In6SbPTe4 (C2/m) by HSEsol => volume per atom 26.8 Å³/atom